{"formula": "wurtzite gallium nitride", "case": "germanium–nitrogen defect pair (Ge_Ga–N_i), charge +1, spin 1/2, about C1 symmetry, nucleus: N with 4 Ga at 1.93 to 1.96 Å, 2.83 Å from the atom with the most spin", "xc": "HSE06 hybrid DFT", "isotropic ¹⁴N hyperfine coupling a [MHz]": 9.42, "axial ¹⁴N hyperfine coupling b (A∥ = a + 2b) [MHz]": 2.06, "quadrupole coupling eQVzz/h of ¹⁴N [MHz]": -0.51, "field-gradient asymmetry η": 0.80, "net spin on the atom (in its Voronoi cell) [electrons]": 0.038, "net s spin on the atom (in its PAW sphere) [electrons]": 0.004}
{"formula": "wurtzite AlN", "sg": "P63mc", "case": "Ge on Al's site next to interstitial H, charge -1, spin 1/2, about Cs symmetry, nucleus: N with 3 Al at 1.84 Å, 2.3 Å from the atom with the most spin", "xc": "PBEsol on HSE06 geometries", "remark": "this charge is never the stable one", "isotropic ¹⁴N hyperfine coupling a [MHz]": 63.7, "axial ¹⁴N hyperfine coupling b (A∥ = a + 2b) [MHz]": 6.30, "quadrupole coupling eQVzz/h of ¹⁴N [MHz]": 0.93, "net spin on the atom (in its Voronoi cell) [electrons]": 0.152}
{"formula": "BN", "sg": "F-43m", "case": "vacancy of B next to interstitial H, charge 0, spin 1, about C3v symmetry, nucleus: N with 1 H at 1.02 Å and 3 B at 1.55 Å, 2.76 Å from the atom with the most spin", "xc": "HSE06 hybrid DFT", "isotropic ¹⁴N hyperfine coupling a [MHz]": -3.31, "axial ¹⁴N hyperfine coupling b (A∥ = a + 2b) [MHz]": -0.28, "quadrupole coupling eQVzz/h of ¹⁴N [MHz]": 0.21, "field-gradient asymmetry η": 0.00, "net spin on the atom (in its Voronoi cell) [electrons]": 0.000, "net s spin on the atom (in its PAW sphere) [electrons]": -0.002}
{"formula": "sinoite (disilicon dinitride oxide)", "case": "fluorine–phosphorus defect pair (F_O–P_Si), charge -1, spin 1/2, about C1 symmetry, nucleus: N with 2 Si at 1.66 to 1.67 Å and 1 P at 2.13 Å, 2.13 Å from the atom with the most spin", "xc": "DD-PBE0 on HSE06 geometries", "remark": "this charge is never the stable one", "isotropic ¹⁴N hyperfine coupling a [MHz]": 63.2, "axial ¹⁴N hyperfine coupling b (A∥ = a + 2b) [MHz]": 5.50, "quadrupole coupling eQVzz/h of ¹⁴N [MHz]": -1.89, "net spin on the atom (in its Voronoi cell) [electrons]": 0.127}